Simulation summary

* a-Mg0.8Ta0.2O1.3/4H-SiC interface: DFT (r2SCAN) (remark: a learned potential made the glass) gate dielectric density 4.536 g/cm3, high-frequency dielectric constant of the insulator 3.135
* a-Si0.9Mg0.1O1.9/gallium nitride interface: DFT (r2SCAN) (remark: a learned potential made the glass) gate dielectric density 2.335 g/cm3, high-frequency dielectric constant of the insulator 2.215